Computed values

| crystal | system | functional | remark | result |
|---|---|---|---|---|
| pristine NiAl (110) facet | surface Al atom (bonded to 6 Ni and 2 Al, and to O of the adsorbate; 0.2 Å above the adsorbate-free surface's top heavy atom; one of 2 alike) beside intact adsorbed MoO2Cl2, 1.08 nm⁻² coverage | PBEsol ΔSCF on r2SCAN+rVV10 geometries | its lab check passed, but had no case like this | XPS chemical shift of Al 2p3/2 from the substrate component 0.39 eV |
| gas-phase dissociative electron attachment e⁻ + SnMe → Sn⁻ + CH3 | - | r2SCAN-D4//ωB97X-D3(BJ) | not checked against measurements | thermochemical threshold at 0 K 0.75 eV |